First-principles data

With RPBE on r²SCAN geometries, we obtain for tin diffusion by exchange with a vacancy in C2 Si1 Ti3 (#194) (on the Si sublattice, in a pair with one Si vacancy) (remark: the same calculation in r2SCAN missed its lab check) an activation energy of diffusion at a fixed vacancy concentration of 0.80 eV.

With PBEsol on r²SCAN geometries, we obtain for Pd migration by the vacancy mechanism in OsAl (Pm-3m) (on Al's site, paired with a vacancy of Al) (remark: the same calculation in r2SCAN missed its lab check; a lower, disordered structure isn't counted; an upper bound) an activation energy of diffusion at a fixed vacancy concentration of 3.67 eV.